Simulation summary

cubic TiReCo<sub>4</sub> in F-43m by MACE-MPA-0 (machine-learned potential) -> volume 12 Å³ per atom
trigonal Fe<sub>3</sub>Co<sub>2</sub>Pt in P-3m1 by EAM (force field) -> shear modulus (Hill average) 80.38 GPa, Young's modulus (Hill average) 215.8 GPa, elastic constant C11 377.1 GPa, elastic constant C12 170.7 GPa, elastic constant C13 139.5 GPa, elastic constant C33 404.5 GPa
monoclinic Cd<sub>5</sub>BeS<sub>3</sub>Te<sub>3</sub> in Cm by HSE -> calculated smallest direct gap 1.667 eV
monoclinic BaLaFeAsO<sub>6</sub> in Cm by r²SCAN -> magnetic moment 0.4 μB per atom
triclinic Lu<sub>4</sub>Sc<sub>2</sub>RhO<sub>12</sub> in P1 by vdW-DF-C09 -> largest spin moment on one atom 1.306 μB
orthorhombic Zr<sub>2</sub>NbReS<sub>8</sub> in Imm2 by HSE06+D3(BJ) -> formation energy -1.3 eV per atom
tetragonal Ta<sub>5</sub>Al<sub>3</sub> in I4/mcm by SG4 (remark: doubtful: it includes the strain energy of another functional's geometry) -> formation energy -0.2 eV per atom
As4Te2S in R-3m by PET-OMat-S+D3(BJ) (machine-learned potential) (remark: doubtful: it relaxed to a cell whose proportions differ from the given one's by over 8%) -> bulk modulus 55 GPa
Co2N in Pbcn by GGA-PBEsol -> density of states within about 0.4 eV of the Fermi level 0.977 states/eV per atom, energy relative to the Pnnm structure 6.50 meV/atom
SrGeP2O8 in C2/m by r²SCAN -> calculated band gap 5.2 eV
tetragonal Zr<sub>4</sub>Pd<sub>5</sub>In in P4/mmm, uniaxial strain ∥ [110]: +1% by r2SCAN+D3(BJ) -> density of states within about 0.2 eV of the Fermi level 0.910 states/eV per atom
orthorhombic Mn<sub>3</sub>NiAl<sub>4</sub> in Pmmm by GGA-PBEsol -> density 5.676 g/cm³, mean distance to the nearest neighbour 2.496 Å, lattice constant a 2.947 Å, lattice constant b 4.046 Å, lattice constant c 8.133 Å, mean distance from the Ni site to its 14 nearest neighbours 2.665 Å